First-principles data

## Mg$_{4}$Ni$_{5}$Bi$_{4}$ in R3m, no. 160
DFT (r2SCAN) results
bulk modulus: 80 GPa

## Zr$_{3}$Rh$_{5}$ in Cmcm, no. 63
DFT (r2SCAN) results
mean interband ε2 from 800 to 2500 nm: 44

## Sr$_{3}$TiNb$_{4}$O$_{15}$ in Pc, no. 7
DFT (r2SCAN) results
electron density of states mass: 1.8 m_e
effective density of conduction states at 300 K: 5.9e+19 per cm³
distance to the next conduction band: 0.00 eV
hole mass: 3.9 m_e
hole density of states mass: 6.6 m_e
effective density of valence states at 300 K: 4.3e+20 per cm³

## Zr$_{4}$NbC$_{4}$ in I4/m, no. 87
DFT (r2SCAN) results
electrons per atom (filled shells, Zr 4d): 2.8
electrons per atom (filled shells, Nb 4d): 3.9
band centre from the Fermi level (filled shells, Nb 4d): -2.62 eV
electrons per atom (filled shells, C 2p): 3.3
band centre from the Fermi level (filled shells, C 2p): -3.08 eV